formula	space group	method	result
Fe7 Mn1	I4/mmm	r2SCAN	electrons per atom (filled shells, Mn 3d) 5.7; band centre from the Fermi level (filled shells, Mn 3d) -2.08 eV; electrons per atom (filled shells, Fe 3d) 6.7; band centre from the Fermi level (filled shells, Fe 3d) -2.37 eV
K2NaInH6	Fm-3m	r2SCAN	calculated band gap 1.74 eV
Sr2AgAuSb2	P-6m2	r2SCAN+rVV10	elastic constant (C11) 130 GPa; elastic constant (C12) 53.5 GPa; elastic constant (C13) 23.6 GPa; elastic constant (C33) 62.9 GPa; elastic constant (C44) 27.2 GPa
RbTl2InBr6	R-3	r2SCAN+rVV10	electron effective mass 3.80 m_e
Gd4B4O11F2	C2/c	r2SCAN	mean Bader charge (Gd) 2.26 e; mean Bader charge (B) 2.42 e; mean Bader charge (O) -1.55 e; mean Bader charge (F) -0.83 e
Cu4 La3 Zn4	Immm	r2SCAN	mean Bader basin volume (La) 22.7 Å³; mean Bader basin volume (Cu) 18.9 Å³; mean Bader basin volume (Zn) 17.7 Å³
Ca1 Ga12 Ir6	R-3m	r2SCAN	electrons per atom (filled shells, Ir 5d) 8.1; band centre from the Fermi level (filled shells, Ir 5d) -2.71 eV; electrons per atom (filled shells, Ga 4s) 1.1; band centre from the Fermi level (filled shells, Ga 4s) -6.75 eV; electrons per atom (filled shells, Ga 4p) 2.1; band centre from the Fermi level (filled shells, Ga 4p) -3.88 eV
C3H6ClN3	P2_1/c	r2SCAN+rVV10	electron density of states mass 9.3 m_e; effective density of conduction states at 300 K 7.1e+20 per cm³; distance to the next conduction band 0.00 eV; hole mass 6.7 m_e; hole density of states mass 10 m_e; effective density of valence states at 300 K 8.1e+20 per cm³